Simulation summary

Compound & Space group & System & Functional & Remark & Substitution energy E_sub [eV] \\
\hline
ScGa2AlO6 & R3 & Ge substituting for Al, 1 in 4 & PBEsol & - & 5.5 \\
NbMo3As4 & Pm & P substituting for As (site 1 of 4), under -1% of biaxial strain in the (001) plane (on the ordered crystal's own axes), 1 in 16 & r2SCAN+D3(BJ)-ATM & doubtful: it includes the strain energy of another functional's geometry & -0.7 \\
monoclinic ordered SnS1.75Se0.25 & Pm, No. 6 & nitrogen dopant on a sulfur site (NS) (site 7 of 7), 1 in every 14 substituted & PBE+D3(BJ) & - & 3.0 \\
rhombohedral CaHfAs2 & R-3m, No. 166 & tungsten dopant on a hafnium site (WHf), in-plane biaxial strain of -0.5%, (0001) orientation (pseudocubic {111}), 1-in-7 substitution & PBEsol & - & 3.5 \\
tetragonal SrPd2Ge2 & I4/mmm, No. 139 & yttrium dopant on a strontium site (YSr), 1 in every 5 substituted & SevenNet-0 (machine-learned potential) & - & -0.3 \\
rhombohedral Ca2Mg3Si & R-3m, No. 166 & gallium dopant on a silicon site (GaSi), 1 in every 4 substituted & SevenNet-0 (machine-learned potential) & - & -0.2 \\
monoclinic ordered In0.5Al0.5N & Cm, No. 8 & oxygen dopant on a nitrogen site (ON) (next to 3 Al and 1 In), 1 in every 16, with +1% equibiaxial strain parallel to (10-10) in the ordered crystal's frame & PBEsol & - & -1.6 \\
triclinic SnGe4Si7 & P1, No. 1 & arsenic dopant on a germanium site (AsGe) (site 1 of 4), 1 in every 8 substituted & r2SCAN & doubtful & 0.2 \\
LaRhSi3 & I4mm & Ga substituting for Si (5-fold site), 1 in 15 & PBE & doubtful: it includes the strain energy of another functional's geometry & 0.1 \\
orthorhombic HfTi3CN & Amm2, No. 38 & tungsten dopant on a hafnium site (WHf), 1 in every 4 substituted & PET-OMat-S (machine-learned potential) & - & 0.4 \\
GaAlAs2 & P3m1 & Sn substituting for Ga (site 3 of 3), 1 in 9 & PBEsol & - & 1.2 \\
orthorhombic phosphorus & Cmce, No. 64 & substitutional arsenic dopant (AsP), 1 in every 24 substituted & r2SCAN+rVV10 & doubtful: it includes the strain energy of another functional's geometry & 0.1 \\